Calculated properties

crystal; space group; functional; mixing enthalpy with respect to Fm-3m SrZrF₆ and Fm-3m PbZrF₆ [meV/atom]
SrPb2Zr3F18; Immm; DFT-PBEsol; 0.142